Calculated properties

crystal & symmetry & system & theory & remark & result \\
\hline
β-P₄S₅ & - & under uniaxial strain of +1.5% in the [001] direction & r2SCAN+D3(BJ) & - & longest distance from S to its first shell of neighbours 2.129 Å; mean transverse strain -0.445 % \\
monoclinic Ge₂Sb₂SeSTe₃ & Cm & under 4 GPa & r2SCAN & - & longest distance from S to its first shell of neighbours 2.564 Å; change in volume -11.24 % \\
orthorhombic In₂TeS & Ima2 & - & r2SCAN & - & longest distance from S to its first shell of neighbours 2.497 Å \\
thenardite-type Ag₂SO₄ & - & (100)-plane biaxial strain: -2% & r2SCAN & - & longest distance from S to its first shell of neighbours 1.483 Å; strain normal to the (100) plane 3.384 % \\
enargite (Cu₃AsS₄) & - & (001)-plane biaxial strain: -1.6% & r2SCAN & - & longest distance from S to its first shell of neighbours 2.287 Å; strain normal to the (001) plane 0.916 % \\
HfW3S4O4 & Cmmm & +0.75% biaxial strain in the (001) plane & PBE & - & longest distance from S to its first shell of neighbours 2.478 Å; strain normal to the (001) plane -0.626 % \\
monoclinic In₆Te₂Se₃S & Cm & (010)-plane biaxial strain: -4.5% & PBE+D3(BJ) & - & longest distance from S to its first shell of neighbours 2.580 Å; strain normal to the (010) plane 3.150 % \\
monoclinic WS₂ & P2₁/c & -3% uniaxial deformation along [001], cell otherwise fixed & PBEsol & doubtful & longest distance from S to its first shell of neighbours 2.643 Å \\
monoclinic Ge₄SSe₂Te & Pm & (001)-plane biaxial strain: +2% & rev-vdW-DF2 & - & longest distance from S to its first shell of neighbours 2.543 Å; strain normal to the (001) plane -0.884 % \\
monoclinic AuInS₃ & Cc & (001)-plane biaxial strain: +0.75% & PBEsol & - & longest distance from S to its first shell of neighbours 2.640 Å; strain normal to the (001) plane -0.237 % \\
orthorhombic SnWS₄ & Pmma & under uniaxial strain of +0.5% in the [010] direction & PBE+D3(BJ) & - & longest distance from S to its first shell of neighbours 2.436 Å; mean transverse strain -0.127 % \\
monoclinic MoW₃S₃Se₅ & Cm & (100)-plane biaxial strain: +1.6% & PBE+D3(BJ) & - & longest distance from S to its first shell of neighbours 2.429 Å; strain normal to the (100) plane -0.579 % \\
Zn8S2Se3Te3 & Pm & -3% biaxial strain in the (001) plane & PBE & - & longest distance from S to its first shell of neighbours 2.407 Å; strain normal to the (001) plane 1.742 % \\
monoclinic In₈Te₂Se₃S₃ & Pm & (001)-plane biaxial strain: +1% & PBE+D3(BJ) & - & longest distance from S to its first shell of neighbours 2.582 Å; strain normal to the (001) plane -0.805 % \\
orthorhombic HgCdSTe & Pmm2 & (001)-plane biaxial strain: +1% & PBE & - & longest distance from S to its first shell of neighbours 2.658 Å; strain normal to the (001) plane -1.447 % \\
WMo3S5Se3 & Cm & -1.5% biaxial strain in the (100) plane & PBE+D3(BJ) & - & longest distance from S to its first shell of neighbours 2.402 Å; strain normal to the (100) plane 0.552 % \\
monoclinic FeLiS₂O₈ & C2/m & - & PBEsol & - & longest distance from S to its first shell of neighbours 1.501 Å \\
orthorhombic LiNa₂S₃ & Amm2 & (001)-plane biaxial strain: +1% & PBEsol & - & longest distance from S to its first shell of neighbours 2.154 Å; strain normal to the (001) plane -0.646 % \\
monoclinic Mo₄SSe₇ & Cm & under 4 GPa & PBE+D3(BJ) & - & longest distance from S to its first shell of neighbours 2.396 Å; change in volume -6.000 % \\
orthorhombic TaCuS₃ & Pnma & (001)-plane biaxial strain: +1.5% & r2SCAN & - & longest distance from S to its first shell of neighbours 2.747 Å; strain normal to the (001) plane -1.208 % \\
wurtz-stannite ZnCu₂SiS₄ & - & (001)-plane biaxial strain: -2.4% & PBEsol & - & longest distance from S to its first shell of neighbours 2.318 Å; strain normal to the (001) plane 1.618 % \\
monoclinic Mo₃TaS₆Se₂ & Pm & (001)-plane biaxial strain: -2% & PBE+D3(BJ) & - & longest distance from S to its first shell of neighbours 2.421 Å; strain normal to the (001) plane 0.815 % \\
orthorhombic ReMo₂TaS₈ & Pmm2 & (010)-plane biaxial strain: +1% & PBE+D3(BJ) & - & longest distance from S to its first shell of neighbours 2.453 Å; strain normal to the (010) plane -0.338 % \\
monoclinic Sb₂S₃ & C2/m & under uniaxial strain of -4.5% in the [100] direction & PBE+D3(BJ) & - & longest distance from S to its first shell of neighbours 2.654 Å; mean transverse strain 2.157 % \\